DFT results

Compound  System  Functional  Remark  Spin splitting of the conduction band edge (minority minus majority) [eV]
2H-phase MoTe2 (P63/mmc) with 12.5% substitution of Ta for Mo (dopant density 1.6×10²¹ cm⁻³)  layered bulk, neutral dopants in a periodic supercell, undoped r2SCAN+rVV10 lattice parameters, without SOC  LAK on r²SCAN+rVV10 geometries  not checked against measurements  0.023